Hf–Zr–Y–O glass (17.8 at.% Hf, 10.6 at.% Zr, 5.8 at.% Y and 65.7 at.% O) was studied in DFT (r2SCAN) (remark: a learned potential made the glass), where its static relative permittivity ε_r equals 21.7.
Ga–Zn–O glass (35.7 at.% Ga, 5.3 at.% Zn and 58.9 at.% O) was studied in DFT (r2SCAN) (remark: a learned potential made the glass), where its static relative permittivity ε_r equals 11.2.
Within DFT (r2SCAN), SiC0.5N0.423 glass (mass density 2.843 g cm⁻³) (remark: a learned potential made the glass) is found to have a static relative permittivity ε_r of 11.5.
Within DFT (r2SCAN), Al–Ba–O glass (29.8 at.% Al, 12.8 at.% Ba and 57.4 at.% O) (remark: a learned potential made the glass) is found to have a static relative permittivity ε_r of 10.5.
Within DFT (r2SCAN), GeSiSe glass (atomic ratio Ge:Si:Se = 5:14:81) (remark: a learned potential made the glass) is found to have a static relative permittivity ε_r of 6.81.
Al–Nb–Ti–O glass (23.1 at.% Al, 6.8 at.% Nb, 6.1 at.% Ti and 64 at.% O) was studied in DFT (r2SCAN) (remark: a learned potential made the glass), where its static relative permittivity ε_r equals 14.8.
Within DFT (r2SCAN), Al–Si–Hf–O glass (16.6 at.% Al, 14.1 at.% Si, 5.4 at.% Hf and 63.9 at.% O) (remark: a learned potential made the glass) is found to have a static relative permittivity ε_r of 7.54.
Within DFT (r2SCAN), Zr–Ba–Ti–O glass (26.9 at.% Zr, 6 at.% Ba, 2.5 at.% Ti and 64.7 at.% O) (remark: a learned potential made the glass) is found to have a static relative permittivity ε_r of 20.8.
Within DFT (r2SCAN), Si–Ca–Al–Ti–O glass (20.7 at.% Si, 6.2 at.% Ca, 5.1 at.% Al, 4.3 at.% Ti and 63.8 at.% O) (remark: a learned potential made the glass) is found to have a static relative permittivity ε_r of 6.82.
Within DFT (r2SCAN), amorphous Hf57Zr33Al10 oxide (remark: a learned potential made the glass) is found to have a static relative permittivity ε_r of 19.5.
Within DFT (r2SCAN), Si–O–N glass (38.4 at.% Si, 31.4 at.% O and 30.2 at.% N) (remark: a learned potential made the glass) is found to have a static relative permittivity ε_r of 6.10.
GeSbTeS glass (atomic ratio Ge:Sb:Te:S = 14:19:36:31) was studied in DFT (r2SCAN) (remark: a learned potential made the glass), where its static relative permittivity ε_r equals 19.2.
Hf–Si–Al–O glass (14.7 at.% Hf, 10.5 at.% Si, 9.8 at.% Al and 65 at.% O) was studied in DFT (r2SCAN) (remark: a learned potential made the glass), where its static relative permittivity ε_r equals 10.5.
amorphous Ga44Si30Zn26 oxide was studied in DFT (r2SCAN) (remark: a learned potential made the glass), where its static relative permittivity ε_r equals 8.19.
Within DFT (r2SCAN), Si–Al–O–N glass (26.4 at.% Si, 13 at.% Al, 36.9 at.% O and 23.6 at.% N) (remark: a learned potential made the glass) is found to have a static relative permittivity ε_r of 7.01.
Within DFT (r2SCAN), Hf–Zr–O glass (28 at.% Hf, 5.3 at.% Zr and 66.7 at.% O) (remark: a learned potential made the glass) is found to have a static relative permittivity ε_r of 19.1.
Within DFT (r2SCAN), Hf–Nb–La–O glass (17.6 at.% Hf, 8.3 at.% Nb, 7.3 at.% La and 66.8 at.% O) (remark: a learned potential made the glass) is found to have a static relative permittivity ε_r of 21.0.
Hf–Zr–Si–O glass (25.7 at.% Hf, 5 at.% Zr, 2.7 at.% Si and 66.7 at.% O) was studied in DFT (r2SCAN) (remark: a learned potential made the glass), where its static relative permittivity ε_r equals 18.6.
Si–Al–O–N glass (27.9 at.% Si, 12 at.% Al, 33.1 at.% O and 27.1 at.% N) was studied in DFT (r2SCAN) (remark: a learned potential made the glass), where its static relative permittivity ε_r equals 7.21.
Ti–Si–Hf–O glass (17.7 at.% Ti, 12.7 at.% Si, 3 at.% Hf and 66.7 at.% O) was studied in DFT (r2SCAN) (remark: a learned potential made the glass), where its static relative permittivity ε_r equals 12.3.
Within DFT (r2SCAN), amorphous Hf62La22Zr16 oxide (remark: a learned potential made the glass) is found to have a static relative permittivity ε_r of 22.1.
Within DFT (r2SCAN), GeTeS glass (atomic ratio Ge:Te:S = 32:52:16) (remark: a learned potential made the glass) is found to have a static relative permittivity ε_r of 21.8.
Within DFT (r2SCAN), Si–Al–Y–O–N glass (26.5 at.% Si, 12.9 at.% Al, 2.1 at.% Y, 24.6 at.% O and 33.9 at.% N) (remark: a learned potential made the glass) is found to have a static relative permittivity ε_r of 9.07.
In–Sn–Zn–O glass (24.1 at.% In, 11.5 at.% Sn, 2.7 at.% Zn and 61.8 at.% O) was studied in DFT (r2SCAN) (remark: a learned potential made the glass), where its static relative permittivity ε_r equals 15.4.